Computed values

With DFT (PBEsol), we obtain for scandium aluminate in P6_3/mmc an electron band mass of 1.33 m_0.
Calculations on Na6AsPO8 in P23 (at 5 GPa) with RPBE yield an electron band mass of 0.49 m_0.
Calculations on HfF2Br2 in Cmmm with PBE+D3(BJ) (remark: doubtful) yield an electron band mass of 1.17 m_0.
With DFT (PBE), we obtain for LaZnPO in P4/nmm (under biaxial strain of +1% in the (100) plane, other dimensions fixed) an electron band mass of 0.26 m_0.
Calculations on Pb2HfSnO6 in P4/mmm with DFT (PBEsol) yield an electron band mass of 0.28 m_0.
Calculations on YCuSe2 in P2_1/c with DFT-LDA yield an electron band mass of 0.21 m_0.
With DFT (PBE), we obtain for SnSiC2 in P-4m2 (+1.6% strain along [100], no Poisson relaxation) an electron band mass of 0.31 m_0.
With r²SCAN+D3(BJ), we obtain for trigonal selenium (uniaxial [11-20] strain of -1%) an electron band mass of 0.21 m_0.